{"formula": "orthorhombic CuGeO2", "sg": "Cmc2_1", "case": "lattice parameters set to SnGeO2 values", "xc": "rev-vdW-DF2", "density of states within about 0.2 eV of the Fermi energy [states/eV per atom]": 0.920, "degree of spin polarisation around EF [%]": -29.08, "maximum site-projected spin moment [μB]": 0.255}
{"formula": "LiVO2", "sg": "I41/amd", "case": "+1.2% uniaxial strain along [110]", "xc": "DFT-PBE", "density of states within about 0.4 eV of the Fermi energy [states/eV per atom]": 0.517, "maximum site-projected spin moment [μB]": 1.522, "ΔE vs. the undeformed cell [meV per atom]": 0.695, "uniaxial stress (tension positive) [GPa]": 2.070}